Relaxed structures from a DFT study of these cases:
- the reaction Al* + F* + CH3SH(g) → Al(SCH3)* + HF(g) at a top Al atom (originally bonded to 3 F and 3 O) on fluorinated α-Al2O3(0001), with 10.2 F per nm²
- the reaction Al(SCH3)* + 2 F* → Al vacancy + AlF2(SCH3)(g) at a top Al atom (originally bonded to 3 F and 3 O) on fluorinated α-Al2O3(0001), with 10.2 F per nm²
- the reaction Al* + 3 F* → Al vacancy + AlF3(g) at a top Al atom (originally bonded to 3 F and 3 O) on fluorinated α-Al2O3(0001), with 10.2 F per nm²
- the reaction Al* + 3 F* + CH3SH(g) → Al vacancy + AlF2(SCH3)(g) + HF(g) at a top Al atom (originally bonded to 3 F and 3 O) on fluorinated α-Al2O3(0001), with 10.2 F per nm²
- a top Al atom (originally bonded to 3 F and 3 O) carrying 1 SCH3 (the surface has 1 F fewer) on fluorinated α-Al2O3(0001), with 10.2 F per nm²

They can include metastable forms and reference structures, such as a clean host or a free molecule. Learned potentials proposed many of the starting structures, and made any amorphous part.

A slab (Al56CF27H3O70S), relaxed in r2SCAN+rVV10 with the first 42 atoms held:
158
Lattice="12.5758 0 0 -6.2879 10.891 0 0 0 30" pbc="T T F"
F 8.126 1.446 6.001
F 3.639 3.002 6.001
F -0.848 4.56 6
F 7.23 6.113 6.001
F 2.74 7.672 6
F -1.755 9.225 6
F 6.331 10.783 6
Al 0.031 0.167 7.603
Al 8.114 1.724 7.604
Al 3.624 3.28 7.603
Al -0.867 4.836 7.604
Al 7.217 6.391 7.604
Al 2.726 7.947 7.604
Al -1.766 9.503 7.603
F 8.436 0.029 8.319
F 3.944 1.584 8.319
F -0.547 3.14 8.318
F 7.538 4.697 8.318
F 3.046 6.253 8.318
F -1.445 7.808 8.318
F 6.639 9.364 8.318
O 11.106 0.622 8.385
O 1.325 1.072 8.357
O 6.614 2.178 8.385
O 9.409 2.628 8.357
O 2.123 3.734 8.385
O 4.918 4.184 8.357
O -2.368 5.29 8.385
O 0.427 5.74 8.357
O 5.716 6.846 8.385
O -4.065 7.295 8.357
O 1.225 8.402 8.385
O 4.02 8.852 8.357
O -3.267 9.957 8.384
O -0.472 10.407 8.357
Al 5.508 1.033 9.221
Al 1.017 2.589 9.221
Al 9.102 4.145 9.221
Al 4.61 5.701 9.221
Al 0.118 7.257 9.221
Al -4.372 8.813 9.221
Al 3.712 10.369 9.221
Al 2.663 0.47 9.542
Al 10.747 2.026 9.542
Al 6.255 3.581 9.543
Al 1.765 5.137 9.542
Al -2.727 6.693 9.543
Al 5.357 8.249 9.543
Al 0.866 9.805 9.543
O 4.289 0.11 10.467
O 6.813 0.525 10.487
O 9.61 0.9 10.468
O -0.203 1.666 10.468
O 2.321 2.082 10.487
O 5.119 2.456 10.466
O 7.883 3.222 10.467
O 10.406 3.638 10.487
O 0.628 4.012 10.467
O 3.39 4.778 10.467
O 5.915 5.194 10.487
O 8.711 5.567 10.467
O -1.101 6.333 10.468
O 1.424 6.75 10.487
O 4.221 7.124 10.467
O 6.984 7.889 10.469
O -3.068 8.305 10.488
O -0.272 8.679 10.466
O 2.493 9.445 10.468
O 5.017 9.861 10.489
O -4.763 10.235 10.467
Al 0.015 0.01 11.296
Al 8.098 1.566 11.295
Al 3.608 3.122 11.297
Al -0.883 4.677 11.293
Al 7.2 6.232 11.296
Al 2.709 7.79 11.295
Al -1.782 9.346 11.295
Al 5.375 1.031 11.822
Al 0.886 2.586 11.821
Al 8.966 4.142 11.821
Al 4.477 5.698 11.82
Al -0.014 7.255 11.82
Al -4.505 8.809 11.821
Al 3.579 10.366 11.82
O 11.154 0.514 12.631
O 3.862 1.697 12.645
O 6.665 2.071 12.623
O 2.171 3.627 12.631
O 4.694 4.045 12.647
O -2.323 5.183 12.628
O 0.204 5.597 12.648
O 2.966 6.364 12.65
O 5.763 6.738 12.629
O 8.288 7.151 12.649
O 1.272 8.295 12.628
O -3.22 9.85 12.627
O -0.694 10.264 12.647
O 8.357 0.139 12.652
O 1.102 0.93 12.651
O 9.188 2.486 12.65
O -0.627 3.251 12.65
O 7.455 4.804 12.655
O -1.524 7.92 12.65
O 3.798 8.71 12.65
O 6.56 9.475 12.654
Al 2.732 0.573 13.579
Al 10.813 2.126 13.578
Al 6.312 3.675 13.588
Al 1.832 5.237 13.579
Al -2.66 6.796 13.576
Al 5.423 8.349 13.579
Al 0.929 9.908 13.581
Al 12.461 0.006 13.892
Al 7.963 1.562 13.889
Al 3.483 3.116 13.894
Al -1.015 4.676 13.886
Al 7.067 6.227 13.889
Al 2.576 7.785 13.887
Al -1.914 9.345 13.891
O 6.859 0.424 14.733
O 2.366 1.979 14.734
O 10.456 3.534 14.735
O 5.962 5.089 14.739
O 1.469 6.644 14.733
O -3.022 8.201 14.731
O 5.063 9.756 14.74
F 9.534 1.015 14.805
O -0.423 1.523 14.763
F 5.056 2.572 14.774
O 7.664 3.077 14.765
F 0.551 4.13 14.798
O 3.171 4.634 14.764
F 8.634 5.681 14.809
O -1.323 6.19 14.761
F 4.143 7.237 14.801
O 6.762 7.744 14.76
F -0.348 8.79 14.804
O 2.269 9.299 14.761
F -4.843 10.346 14.815
O -2.223 10.863 14.753
Al 0.867 2.438 15.512
Al 8.955 3.989 15.507
Al 4.461 5.544 15.517
Al -0.031 7.096 15.517
Al -4.521 8.648 15.516
Al 3.559 10.21 15.508
Al 5.362 0.839 15.574
F 0.836 2.729 17.114
F 8.92 4.234 17.119
F 4.457 5.831 17.12
F -0.041 7.347 17.125
F -4.535 8.881 17.127
F 3.506 10.491 17.115
H 7.707 0.94 17.655
S 5.249 1.01 17.706
H 7.096 2.613 17.864
C 6.952 1.567 18.124
H 7.042 1.458 19.202

A slab (Al56CF27H3O70S), relaxed in r2SCAN+rVV10 with the first 42 atoms held:
158
Lattice="12.5758 0 0 -6.2879 10.891 0 0 0 30" pbc="T T F"
F 8.126 1.446 6.001
F 3.639 3.002 6.001
F -0.848 4.56 6
F 7.23 6.113 6.001
F 2.74 7.672 6
F -1.755 9.225 6
F 6.331 10.783 6
Al 0.031 0.167 7.603
Al 8.114 1.724 7.604
Al 3.624 3.28 7.603
Al -0.867 4.836 7.604
Al 7.217 6.391 7.604
Al 2.726 7.947 7.604
Al -1.766 9.503 7.603
F 8.436 0.029 8.319
F 3.944 1.584 8.319
F -0.547 3.14 8.318
F 7.538 4.697 8.318
F 3.046 6.253 8.318
F -1.445 7.808 8.318
F 6.639 9.364 8.318
O 11.106 0.622 8.385
O 1.325 1.072 8.357
O 6.614 2.178 8.385
O 9.409 2.628 8.357
O 2.123 3.734 8.385
O 4.918 4.184 8.357
O -2.368 5.29 8.385
O 0.427 5.74 8.357
O 5.716 6.846 8.385
O -4.065 7.295 8.357
O 1.225 8.402 8.385
O 4.02 8.852 8.357
O -3.267 9.957 8.384
O -0.472 10.407 8.357
Al 5.508 1.033 9.221
Al 1.017 2.589 9.221
Al 9.102 4.145 9.221
Al 4.61 5.701 9.221
Al 0.118 7.257 9.221
Al -4.372 8.813 9.221
Al 3.712 10.369 9.221
Al 2.663 0.47 9.542
Al 10.747 2.026 9.542
Al 6.255 3.581 9.543
Al 1.764 5.137 9.543
Al -2.727 6.693 9.543
Al 5.357 8.249 9.542
Al 0.866 9.805 9.543
O 4.289 0.11 10.467
O 6.813 0.525 10.487
O 9.61 0.9 10.467
O -0.203 1.666 10.468
O 2.321 2.082 10.487
O 5.119 2.456 10.466
O 7.882 3.223 10.467
O 10.406 3.638 10.487
O 0.627 4.012 10.467
O 3.39 4.778 10.468
O 5.915 5.194 10.488
O 8.712 5.568 10.468
O -1.101 6.333 10.468
O 1.424 6.749 10.488
O 4.221 7.123 10.468
O 6.984 7.889 10.469
O -3.068 8.305 10.488
O -0.271 8.679 10.467
O 2.493 9.445 10.468
O 5.017 9.861 10.488
O -4.762 10.235 10.466
Al 0.015 0.011 11.294
Al 8.098 1.566 11.295
Al 3.608 3.122 11.295
Al -0.884 4.677 11.295
Al 7.201 6.233 11.297
Al 2.709 7.789 11.296
Al -1.781 9.345 11.296
Al 5.376 1.031 11.823
Al 0.885 2.587 11.82
Al 8.966 4.142 11.822
Al 4.478 5.698 11.821
Al -0.014 7.254 11.821
Al -4.505 8.809 11.82
Al 3.579 10.365 11.82
O 8.358 0.139 12.65
O 11.153 0.515 12.628
O 1.102 0.93 12.649
O 3.861 1.697 12.644
O 6.664 2.072 12.624
O 9.187 2.486 12.648
O 2.169 3.626 12.63
O 4.694 4.044 12.647
O -2.322 5.183 12.628
O 0.203 5.597 12.65
O 5.763 6.74 12.632
O 1.272 8.294 12.629
O -3.22 9.849 12.627
O -0.695 10.264 12.647
O -0.627 3.251 12.652
O 7.455 4.806 12.654
O 2.967 6.363 12.653
O 8.288 7.153 12.651
O -1.525 7.919 12.651
O 3.798 8.709 12.651
O 6.56 9.474 12.652
Al 2.732 0.572 13.576
Al 10.809 2.127 13.578
Al 6.315 3.676 13.589
Al 1.831 5.237 13.578
Al -2.661 6.795 13.578
Al 5.423 8.35 13.579
Al 0.932 9.908 13.58
Al 12.458 0.007 13.887
Al 7.963 1.563 13.889
Al 3.482 3.115 13.89
Al -1.017 4.675 13.889
Al 7.068 6.228 13.891
Al 2.577 7.785 13.891
Al -1.912 9.346 13.891
O 6.859 0.422 14.727
O 2.367 1.978 14.734
O 10.452 3.533 14.734
O 5.96 5.091 14.738
O 1.468 6.643 14.733
O -3.021 8.202 14.734
O 5.063 9.757 14.734
F 9.534 1.014 14.802
O -0.427 1.521 14.762
F 5.045 2.569 14.782
O 7.664 3.079 14.761
F 0.547 4.125 14.81
O 3.167 4.631 14.763
F 8.635 5.682 14.806
O -1.323 6.19 14.761
F 4.142 7.234 14.811
O 6.764 7.745 14.766
F -0.348 8.791 14.806
O 2.272 9.3 14.763
F -4.842 10.351 14.802
O -2.223 10.864 14.755
Al 0.865 2.432 15.506
Al 8.952 3.986 15.517
Al 4.459 5.537 15.517
Al -0.032 7.098 15.516
Al -4.519 8.659 15.509
Al 3.561 10.212 15.514
Al 5.369 0.837 15.574
F 0.867 2.683 17.118
F 8.944 4.258 17.122
F 4.431 5.783 17.127
F -0.047 7.339 17.126
F -4.514 8.969 17.111
F 3.552 10.487 17.119
H 3.102 0.319 17.665
S 5.457 1.024 17.705
H 3.254 2.092 17.863
C 3.668 1.123 18.129
H 3.614 1.004 19.209

A slab (Al56CF27H3O70S), relaxed in r2SCAN+rVV10 with the first 42 atoms held:
158
Lattice="12.5758 0 0 -6.2879 10.891 0 0 0 30" pbc="T T F"
F 8.126 1.446 6.001
F 3.639 3.002 6.001
F -0.848 4.56 6
F 7.23 6.113 6.001
F 2.74 7.672 6
F -1.755 9.225 6
F 6.331 10.783 6
Al 0.031 0.167 7.603
Al 8.114 1.724 7.604
Al 3.624 3.28 7.603
Al -0.867 4.836 7.604
Al 7.217 6.391 7.604
Al 2.726 7.947 7.604
Al -1.766 9.503 7.603
F 8.436 0.029 8.319
F 3.944 1.584 8.319
F -0.547 3.14 8.318
F 7.538 4.697 8.318
F 3.046 6.253 8.318
F -1.445 7.808 8.318
F 6.639 9.364 8.318
O 11.106 0.622 8.385
O 1.325 1.072 8.357
O 6.614 2.178 8.385
O 9.409 2.628 8.357
O 2.123 3.734 8.385
O 4.918 4.184 8.357
O -2.368 5.29 8.385
O 0.427 5.74 8.357
O 5.716 6.846 8.385
O -4.065 7.295 8.357
O 1.225 8.402 8.385
O 4.02 8.852 8.357
O -3.267 9.957 8.384
O -0.472 10.407 8.357
Al 5.508 1.033 9.221
Al 1.017 2.589 9.221
Al 9.102 4.145 9.221
Al 4.61 5.701 9.221
Al 0.118 7.257 9.221
Al -4.372 8.813 9.221
Al 3.712 10.369 9.221
Al 2.663 0.47 9.542
Al 10.747 2.026 9.543
Al 6.256 3.581 9.543
Al 1.764 5.137 9.543
Al -2.727 6.693 9.543
Al 5.357 8.249 9.543
Al 0.866 9.805 9.542
O 4.288 0.11 10.466
O 6.814 0.526 10.486
O 9.61 0.9 10.467
O -0.203 1.665 10.469
O 2.321 2.082 10.487
O 5.119 2.456 10.466
O 7.882 3.222 10.467
O 10.406 3.638 10.488
O 0.627 4.012 10.467
O 3.39 4.778 10.467
O 5.915 5.194 10.487
O 8.712 5.567 10.467
O -1.101 6.333 10.468
O 1.423 6.749 10.488
O 4.22 7.124 10.468
O 6.984 7.889 10.469
O -3.067 8.305 10.487
O -0.271 8.678 10.466
O 2.493 9.445 10.468
O 5.017 9.861 10.489
O -4.763 10.235 10.467
Al 0.015 0.01 11.296
Al 8.098 1.566 11.297
Al 3.608 3.122 11.295
Al -0.884 4.677 11.295
Al 7.201 6.232 11.296
Al 2.709 7.789 11.295
Al -1.781 9.346 11.294
Al 5.375 1.031 11.822
Al 0.885 2.586 11.821
Al 8.967 4.141 11.822
Al 4.477 5.698 11.821
Al -0.015 7.254 11.819
Al -4.505 8.81 11.821
Al 3.58 10.366 11.82
O 11.153 0.514 12.631
O 3.862 1.698 12.644
O 6.662 2.07 12.626
O 9.187 2.484 12.649
O 2.169 3.627 12.629
O 4.694 4.044 12.647
O -2.322 5.183 12.629
O 0.203 5.598 12.65
O 5.763 6.739 12.629
O 8.288 7.153 12.65
O 1.272 8.293 12.628
O -3.22 9.85 12.627
O -0.694 10.262 12.641
O 8.357 0.138 12.651
O 1.103 0.929 12.651
O -0.627 3.251 12.652
O 7.455 4.807 12.652
O 2.965 6.363 12.652
O -1.525 7.918 12.651
O 3.798 8.709 12.651
O 6.56 9.475 12.653
Al 2.735 0.573 13.581
Al 10.81 2.127 13.579
Al 6.316 3.678 13.585
Al 1.829 5.236 13.579
Al -2.662 6.796 13.579
Al 5.424 8.349 13.58
Al 0.929 9.905 13.576
Al 12.462 0.008 13.891
Al 7.959 1.559 13.892
Al 3.479 3.118 13.889
Al -1.018 4.674 13.889
Al 7.068 6.228 13.89
Al 2.578 7.784 13.889
Al -1.913 9.348 13.888
O 6.854 0.414 14.729
O 2.366 1.98 14.732
O 10.451 3.533 14.735
O 5.96 5.09 14.736
O 1.468 6.644 14.736
O -3.019 8.204 14.734
O 5.064 9.758 14.738
O -2.209 10.867 14.748
F 9.532 1.013 14.806
O -0.424 1.522 14.764
F 5.038 2.575 14.789
O 7.663 3.079 14.757
F 0.55 4.129 14.801
O 3.168 4.634 14.762
F 8.633 5.681 14.806
O -1.323 6.189 14.765
F 4.142 7.236 14.807
O 6.763 7.745 14.761
F -0.348 8.792 14.801
O 2.27 9.298 14.762
F -4.841 10.346 14.814
Al 0.868 2.434 15.514
Al 8.95 3.984 15.517
Al 4.46 5.538 15.518
Al -0.032 7.101 15.51
Al -4.521 8.65 15.516
Al 3.56 10.21 15.506
Al 5.366 0.867 15.572
F 0.845 2.72 17.117
F 8.944 4.252 17.123
F 4.437 5.808 17.124
F -0.054 7.402 17.114
F -4.535 8.884 17.128
F 3.507 10.476 17.115
S 5.381 1.272 17.681
H 1.112 10.759 17.777
H -0.362 9.811 18.144
C 0.143 10.766 18.27
H 6.585 0.056 19.331

A slab (Al56CF27H3O70S), relaxed in r2SCAN+rVV10 with the first 42 atoms held:
158
Lattice="12.5758 0 0 -6.2879 10.891 0 0 0 30" pbc="T T F"
F 8.126 1.446 6.001
F 3.639 3.002 6.001
F -0.848 4.56 6
F 7.23 6.113 6.001
F 2.74 7.672 6
F -1.755 9.225 6
F 6.331 10.783 6
Al 0.031 0.167 7.603
Al 8.114 1.724 7.604
Al 3.624 3.28 7.603
Al -0.867 4.836 7.604
Al 7.217 6.391 7.604
Al 2.726 7.947 7.604
Al -1.766 9.503 7.603
F 8.436 0.029 8.319
F 3.944 1.584 8.319
F -0.547 3.14 8.318
F 7.538 4.697 8.318
F 3.046 6.253 8.318
F -1.445 7.808 8.318
F 6.639 9.364 8.318
O 11.106 0.622 8.385
O 1.325 1.072 8.357
O 6.614 2.178 8.385
O 9.409 2.628 8.357
O 2.123 3.734 8.385
O 4.918 4.184 8.357
O -2.368 5.29 8.385
O 0.427 5.74 8.357
O 5.716 6.846 8.385
O -4.065 7.295 8.357
O 1.225 8.402 8.385
O 4.02 8.852 8.357
O -3.267 9.957 8.384
O -0.472 10.407 8.357
Al 5.508 1.033 9.221
Al 1.017 2.589 9.221
Al 9.102 4.145 9.221
Al 4.61 5.701 9.221
Al 0.118 7.257 9.221
Al -4.372 8.813 9.221
Al 3.712 10.369 9.221
Al 2.663 0.47 9.543
Al 10.746 2.026 9.544
Al 6.256 3.581 9.543
Al 1.764 5.137 9.542
Al -2.728 6.693 9.544
Al 5.357 8.249 9.543
Al 0.866 9.805 9.543
O 4.288 0.11 10.466
O 6.814 0.525 10.486
O 9.61 0.9 10.467
O -0.203 1.666 10.468
O 2.321 2.082 10.487
O 5.118 2.456 10.465
O 7.883 3.222 10.467
O 10.406 3.638 10.488
O 0.627 4.012 10.467
O 3.39 4.778 10.467
O 5.915 5.194 10.487
O 8.711 5.568 10.468
O -1.101 6.333 10.468
O 1.423 6.749 10.488
O 4.22 7.123 10.467
O 6.984 7.889 10.469
O -3.068 8.305 10.488
O -0.271 8.678 10.466
O 2.492 9.445 10.467
O 5.017 9.861 10.488
O -4.763 10.235 10.466
Al 0.015 0.01 11.296
Al 8.098 1.566 11.297
Al 3.608 3.122 11.295
Al -0.884 4.677 11.295
Al 7.2 6.232 11.297
Al 2.709 7.79 11.295
Al -1.782 9.346 11.294
Al 5.377 1.031 11.822
Al 0.886 2.586 11.821
Al 8.967 4.141 11.823
Al 4.477 5.698 11.82
Al -0.015 7.254 11.82
Al -4.506 8.809 11.82
Al 3.579 10.366 11.821
O 8.358 0.139 12.65
O 11.153 0.516 12.629
O 3.864 1.696 12.647
O 6.666 2.072 12.621
O 2.17 3.627 12.629
O 4.694 4.044 12.646
O -2.322 5.183 12.63
O 5.763 6.738 12.629
O 1.27 8.294 12.629
O 3.796 8.709 12.649
O -3.221 9.85 12.629
O -0.697 10.262 12.642
O 1.102 0.929 12.65
O 9.188 2.485 12.652
O -0.626 3.251 12.652
O 7.456 4.806 12.655
O 0.204 5.598 12.651
O 2.965 6.363 12.651
O 8.288 7.153 12.651
O -1.526 7.918 12.652
O 6.559 9.474 12.653
Al 2.734 0.572 13.58
Al 10.812 2.127 13.58
Al 6.315 3.676 13.586
Al 1.831 5.236 13.579
Al -2.662 6.794 13.579
Al 5.421 8.349 13.579
Al 0.928 9.909 13.577
Al 12.457 0.007 13.89
Al 7.962 1.559 13.892
Al 3.481 3.116 13.891
Al -1.015 4.675 13.889
Al 7.067 6.227 13.891
Al 2.575 7.785 13.889
Al -1.913 9.345 13.888
O 6.846 0.422 14.718
O 2.367 1.977 14.731
O 10.453 3.534 14.734
O 5.959 5.091 14.738
O 1.469 6.643 14.738
O -3.021 8.201 14.735
O 5.061 9.756 14.733
F 9.53 1.008 14.813
O -0.423 1.523 14.763
F 5.059 2.578 14.774
O 7.662 3.077 14.763
F 0.549 4.126 14.806
O 3.169 4.633 14.761
F 8.634 5.682 14.808
O -1.322 6.19 14.765
F 4.142 7.237 14.801
O 6.761 7.744 14.763
F -0.35 8.793 14.802
O 2.267 9.299 14.761
F -4.843 10.349 14.81
O -2.217 10.857 14.76
Al 0.871 2.432 15.514
Al 8.952 3.986 15.515
Al 4.458 5.541 15.518
Al -0.031 7.102 15.512
Al -4.523 8.656 15.507
Al 3.559 10.201 15.519
Al 5.36 0.863 15.571
F 0.854 2.699 17.121
F 8.938 4.248 17.122
F 4.429 5.824 17.121
F -0.058 7.4 17.116
F -4.525 8.93 17.116
F 3.555 10.427 17.131
S 5.322 1.246 17.683
H -2.733 10.437 17.851
H -1.109 9.709 18.058
C -1.739 10.57 18.271
H -1.828 10.679 19.349

A slab (Al56CF27H3O70S), relaxed in r2SCAN+rVV10 with the first 42 atoms held:
158
Lattice="12.5758 0 0 -6.2879 10.891 0 0 0 30" pbc="T T F"
F 8.126 1.446 6.001
F 3.639 3.002 6.001
F -0.848 4.56 6
F 7.23 6.113 6.001
F 2.74 7.672 6
F -1.755 9.225 6
F 6.331 10.783 6
Al 0.031 0.167 7.603
Al 8.114 1.724 7.604
Al 3.624 3.28 7.603
Al -0.867 4.836 7.604
Al 7.217 6.391 7.604
Al 2.726 7.947 7.604
Al -1.766 9.503 7.603
F 8.436 0.029 8.319
F 3.944 1.584 8.319
F -0.547 3.14 8.318
F 7.538 4.697 8.318
F 3.046 6.253 8.318
F -1.445 7.808 8.318
F 6.639 9.364 8.318
O 11.106 0.622 8.385
O 1.325 1.072 8.357
O 6.614 2.178 8.385
O 9.409 2.628 8.357
O 2.123 3.734 8.385
O 4.918 4.184 8.357
O -2.368 5.29 8.385
O 0.427 5.74 8.357
O 5.716 6.846 8.385
O -4.065 7.295 8.357
O 1.225 8.402 8.385
O 4.02 8.852 8.357
O -3.267 9.957 8.384
O -0.472 10.407 8.357
Al 5.508 1.033 9.221
Al 1.017 2.589 9.221
Al 9.102 4.145 9.221
Al 4.61 5.701 9.221
Al 0.118 7.257 9.221
Al -4.372 8.813 9.221
Al 3.712 10.369 9.221
Al 2.668 0.476 9.543
Al 10.75 2.029 9.537
Al 6.247 3.58 9.549
Al 1.769 5.134 9.545
Al -2.728 6.693 9.539
Al 5.358 8.247 9.541
Al 0.869 9.808 9.537
O 4.297 0.106 10.47
O 6.816 0.518 10.487
O 9.612 0.905 10.469
O -0.205 1.671 10.459
O 2.323 2.083 10.49
O 5.12 2.451 10.478
O 7.876 3.231 10.463
O 10.408 3.648 10.486
O 0.629 4.012 10.472
O 3.386 4.78 10.464
O 5.919 5.194 10.48
O 8.712 5.572 10.479
O -1.11 6.335 10.467
O 1.421 6.753 10.483
O 4.222 7.123 10.466
O 6.991 7.885 10.471
O -3.066 8.302 10.489
O -0.268 8.685 10.469
O 2.497 9.442 10.464
O 5.02 9.862 10.483
O -4.754 10.236 10.466
Al 0.026 0.018 11.281
Al 8.083 1.574 11.288
Al 3.603 3.124 11.335
Al -0.88 4.679 11.294
Al 7.185 6.227 11.304
Al 2.714 7.777 11.296
Al -1.781 9.351 11.284
Al 0.902 2.602 11.834
Al 8.95 4.173 11.813
Al 4.461 5.69 11.826
Al 0.001 7.248 11.806
Al -4.492 8.8 11.818
Al 3.59 10.352 11.797
Al 5.373 1.047 11.851
O 8.385 0.141 12.642
O 11.18 0.496 12.614
O 1.072 0.953 12.644
O 6.694 2.041 12.647
O 9.186 2.525 12.609
O 2.19 3.61 12.65
O 4.697 4.057 12.622
O 0.195 5.607 12.619
O 5.768 6.735 12.618
O -1.5 7.926 12.644
O 1.282 8.298 12.616
O 3.801 8.705 12.639
O 6.57 9.465 12.626
O -3.196 9.847 12.616
O 3.856 1.669 12.662
O -0.632 3.225 12.659
O 7.457 4.805 12.691
O -2.331 5.156 12.691
O 2.955 6.36 12.662
O 8.312 7.138 12.666
O -0.677 10.283 12.699
Al 10.757 2.074 13.447
Al 0.963 9.887 13.525
Al 2.672 0.551 13.564
Al 6.251 3.652 13.639
Al -2.626 6.814 13.572
Al 5.432 8.333 13.56
Al 1.815 5.201 13.655
Al 8.05 1.583 13.893
Al -0.921 4.675 13.897
Al 7.071 6.24 13.896
Al 2.596 7.782 13.889
Al -1.875 9.337 13.876
Al 6.206 10.84 13.884
Al 3.51 3.098 13.963
F 6.989 0.389 14.697
F 5.08 2.728 14.72
F 0.592 4.28 14.726
O 1.474 6.694 14.744
O 6.788 7.779 14.726
O -3.006 8.23 14.721
O 5.051 9.725 14.704
F -2.252 10.808 14.727
O 9.632 1.173 14.796
O 2.447 1.94 14.774
O 7.647 3.083 14.758
O 10.55 3.482 14.788
O 3.192 4.657 14.778
O 5.987 5.134 14.766
O -1.328 6.194 14.769
F 4.153 7.246 14.806
F -0.336 8.83 14.814
O 2.275 9.324 14.752
O -4.839 10.521 14.865
O -0.418 1.425 14.958
F 8.632 5.635 15.002
Al 8.947 3.953 15.414
Al -4.532 8.8 15.44
Al 3.561 10.34 15.364
Al 4.474 5.552 15.522
Al -0.031 7.111 15.513
Al 1.215 1.314 15.799
Al 10.87 2.11 16.172
F 9.4 3.209 16.9
F -0.483 2.837 17.063
F 4.479 5.855 17.132
F -0.069 7.368 17.126
F -4.567 8.767 17.086
F 1.429 0.984 17.386
S 10.143 0.243 17.46
H 5.89 9.767 17.5
C 5.257 10.25 18.239
H 12.128 0.091 18.79
H 4.827 9.509 18.907

A slab (Al56CF27H3O70S), relaxed in r2SCAN+rVV10 with the first 42 atoms held:
158
Lattice="12.5758 0 0 -6.2879 10.891 0 0 0 30" pbc="T T F"
F 8.126 1.446 6.001
F 3.639 3.002 6.001
F -0.848 4.56 6
F 7.23 6.113 6.001
F 2.74 7.672 6
F -1.755 9.225 6
F 6.331 10.783 6
Al 0.031 0.167 7.603
Al 8.114 1.724 7.604
Al 3.624 3.28 7.603
Al -0.867 4.836 7.604
Al 7.217 6.391 7.604
Al 2.726 7.947 7.604
Al -1.766 9.503 7.603
F 8.436 0.029 8.319
F 3.944 1.584 8.319
F -0.547 3.14 8.318
F 7.538 4.697 8.318
F 3.046 6.253 8.318
F -1.445 7.808 8.318
F 6.639 9.364 8.318
O 11.106 0.622 8.385
O 1.325 1.072 8.357
O 6.614 2.178 8.385
O 9.409 2.628 8.357
O 2.123 3.734 8.385
O 4.918 4.184 8.357
O -2.368 5.29 8.385
O 0.427 5.74 8.357
O 5.716 6.846 8.385
O -4.065 7.295 8.357
O 1.225 8.402 8.385
O 4.02 8.852 8.357
O -3.267 9.957 8.384
O -0.472 10.407 8.357
Al 5.508 1.033 9.221
Al 1.017 2.589 9.221
Al 9.102 4.145 9.221
Al 4.61 5.701 9.221
Al 0.118 7.257 9.221
Al -4.372 8.813 9.221
Al 3.712 10.369 9.221
Al 2.668 0.476 9.545
Al 10.75 2.029 9.535
Al 1.771 5.135 9.543
Al -2.729 6.694 9.539
Al 5.359 8.247 9.539
Al 0.867 9.808 9.539
Al 6.246 3.58 9.552
O 4.296 0.11 10.474
O 6.816 0.519 10.489
O 9.61 0.905 10.467
O -0.206 1.672 10.453
O 2.325 2.085 10.49
O 5.119 2.451 10.486
O 7.876 3.23 10.467
O 10.408 3.648 10.485
O 0.631 4.014 10.467
O 3.388 4.78 10.465
O 5.921 5.193 10.482
O 8.712 5.571 10.481
O -1.11 6.336 10.466
O 1.422 6.754 10.483
O 4.223 7.122 10.466
O 6.993 7.883 10.469
O -3.065 8.302 10.49
O -0.269 8.687 10.471
O 2.496 9.441 10.465
O 5.02 9.859 10.476
O -4.753 10.235 10.462
Al 0.025 0.017 11.274
Al 8.082 1.572 11.289
Al 3.601 3.125 11.342
Al -0.876 4.679 11.285
Al 7.187 6.228 11.305
Al 2.716 7.776 11.294
Al -1.785 9.355 11.289
Al 0.907 2.599 11.829
Al 8.951 4.172 11.815
Al 4.463 5.688 11.826
Al 0 7.254 11.805
Al -4.488 8.802 11.818
Al 3.588 10.348 11.792
Al 5.362 1.052 11.864
O 8.387 0.143 12.646
O 11.179 0.483 12.594
O 1.071 0.952 12.631
O 9.192 2.525 12.615
O -0.629 3.231 12.644
O 2.189 3.615 12.647
O 4.698 4.057 12.627
O 0.197 5.611 12.615
O 5.769 6.73 12.618
O -1.497 7.93 12.647
O 1.282 8.301 12.619
O 3.8 8.702 12.638
O 6.566 9.456 12.612
O -3.194 9.85 12.618
O 3.845 1.669 12.685
O 6.694 2.044 12.659
O 7.461 4.802 12.7
O -2.332 5.158 12.693
O 2.956 6.361 12.661
O 8.313 7.136 12.667
O -0.677 10.289 12.706
Al 10.78 2.059 13.424
Al 0.962 9.891 13.527
Al 2.643 0.551 13.611
Al 1.819 5.205 13.647
Al -2.626 6.822 13.573
Al 5.436 8.33 13.553
Al 6.251 3.653 13.65
Al 8.055 1.588 13.897
Al -0.917 4.683 13.879
Al 7.074 6.241 13.899
Al 2.597 7.785 13.888
Al -1.883 9.348 13.879
Al 6.225 10.826 13.872
Al 3.5 3.094 13.971
F 6.995 0.392 14.703
F 5.076 2.733 14.732
F 0.591 4.283 14.722
O 1.474 6.696 14.741
O 6.788 7.78 14.722
O -3.004 8.233 14.724
O 5.053 9.722 14.695
F -2.256 10.819 14.737
O 9.631 1.177 14.806
O 2.402 1.971 14.793
O 7.66 3.083 14.781
O -2.001 3.482 14.789
O 3.189 4.661 14.778
O 5.99 5.135 14.773
O -1.327 6.192 14.767
F 4.152 7.245 14.809
F -0.338 8.835 14.822
O 2.277 9.326 14.759
O -4.841 10.516 14.84
O -0.446 1.421 14.864
F 8.642 5.63 15.015
Al 8.971 3.954 15.418
Al -4.535 8.818 15.435
Al 3.569 10.34 15.354
Al 4.473 5.554 15.521
Al -0.032 7.117 15.505
Al 1.125 1.482 15.86
Al 10.897 2.095 16.108
F -0.198 2.662 16.861
F 9.516 3.223 16.907
F 4.462 5.845 17.134
F -0.067 7.335 17.126
F -4.574 8.719 17.081
F 1.531 0.856 17.329
S 10.215 0.265 17.45
H 5.951 9.772 17.472
C 5.319 10.247 18.215
H 12.194 0.069 18.785
H 4.877 9.5 18.869
